First-principles data

baddeleyite-type HfO2, substitutional S impurity at the O site neighboring a substitutional Mg impurity at the Hf site, charge +1, spin 1/2, on the O site with 3 Hf at a mean 2.08 Å, about C1 symmetry, nucleus: S with 1 O at 1.61 Å, 1 Mg at 2.43 Å and 2 Hf at 2.70 to 2.95 Å, part of the defect and with the most spin by PBEsol on HSE06 geometries (remark: this charge is never the stable one) => ³³S nuclear quadrupole coupling constant 47.5 MHz, spin-up minus spin-down electron count in the atom's Voronoi cell 0.530 electrons
wurtzite AlN (P6_3mc, no. 186), substitutional S impurity at the N site neighboring a substitutional Be impurity at the Al site, charge +1, spin 1/2, about Cs symmetry, nucleus: S with 1 Be at 2.04 Å and 3 Al at 2.21 to 2.30 Å, part of the defect, 3.11 Å from the atom with the most spin by PBEsol on HSE06 geometries => ³³S nuclear quadrupole coupling constant -3.17 MHz, spin-up minus spin-down electron count in the atom's Voronoi cell 0.044 electrons